Within r2SCAN+U, the calcium iron osmium oxide Ca2FeOsO6 (space group P21, no. 4) is found to have a bulk modulus of 171 GPa. ordered Mg0.8Hg0.2S (space group R3m, no. 160) was studied in Boltzmann equation in the hybrid HSE06, where its share of the lattice thermal conductivity that is tunnelling between modes at 300 K by the Boltzmann equation in HSE06 equals 2.11 %, its ratio of the best direction's lattice thermal conductivity to the worst's at 300 K by the Boltzmann equation in HSE06 equals 6.78, its lattice thermal conductivity in its worst direction at 300 K by the Boltzmann equation in HSE06 equals 1.63 W/(m K), its mean width of the phonons, as a share of their frequency, at 300 K by the Boltzmann equation in HSE06 equals 1.73 %, its mean lattice thermal conductivity at 300 K by the Boltzmann equation in HSE06 equals 7.90 W/(m K) and its mean lattice thermal conductivity in HSE06 at 300 K in grains of 50 nm equals 5 W/(m K).